formula	symmetry	system	functional	remark	result
Mo3Al	Pm-3n	dissolved Co, rich limits set by the pure elements or spontaneous vacancies, ignoring other compounds	RPBE on r²SCAN geometries	the same calculation in r2SCAN missed its lab check; this route is in doubt	Mo-rich equilibrium activation enthalpy of diffusion via V_Mo, with its most stable site as the zero of energy 5.91 eV; equilibrium activation energy for diffusion by the Mo vacancy mechanism, relative to its most stable site (Al-rich limit) 5.10 eV
MoP	P6̄m2	Ti impurity, rich limits set by the pure elements or spontaneous vacancies, ignoring other compounds	optB86b-vdW on r²SCAN geometries	the same calculation in r2SCAN missed its lab check; this route is in doubt	Mo-rich equilibrium activation enthalpy of diffusion via V_Mo, with its most stable site as the zero of energy 6.20 eV; equilibrium activation energy for diffusion by the Mo vacancy mechanism, relative to its most stable site (P-rich limit) 4.83 eV
MoC	P6̄m2	Ta impurity, rich limits set by the pure elements or spontaneous vacancies, ignoring other compounds	PBEsol on r²SCAN geometries	the same calculation in r2SCAN missed its lab check	Mo-rich equilibrium activation enthalpy of diffusion via V_Mo, with its most stable site as the zero of energy 9.27 eV; equilibrium activation energy for diffusion by the Mo vacancy mechanism, relative to its most stable site (C-rich limit) 8.82 eV
Mo₂C	Pbcn	Ge impurity, rich limits set by the pure elements or spontaneous vacancies, ignoring other compounds	optB86b-vdW on r²SCAN geometries	the same calculation in r2SCAN missed its lab check	Mo-rich equilibrium activation enthalpy of diffusion via V_Mo, with its most stable site as the zero of energy 5.09 eV; equilibrium activation energy for diffusion by the Mo vacancy mechanism, relative to its most stable site (C-rich limit) 4.82 eV
MoN	Pnma	Na impurity, rich limits set by the pure elements or spontaneous vacancies, ignoring other compounds	r2SCAN	this method missed its lab check; the perfect host can distort, which makes this less sure; this route is in doubt	Mo-rich equilibrium activation enthalpy of diffusion via V_Mo, with its most stable site as the zero of energy 3.58 eV; equilibrium activation energy for diffusion by the Mo vacancy mechanism, relative to its most stable site (N-rich limit) 2.55 eV
Mo₃Si	Pm3̄n	Ti impurity, rich limits set by the pure elements or spontaneous vacancies, ignoring other compounds	RPBE on r²SCAN geometries	the same calculation in r2SCAN missed its lab check	Mo-rich equilibrium activation enthalpy of diffusion via V_Mo, with its most stable site as the zero of energy 5.01 eV; equilibrium activation energy for diffusion by the Mo vacancy mechanism, relative to its most stable site (Si-rich limit) 4.60 eV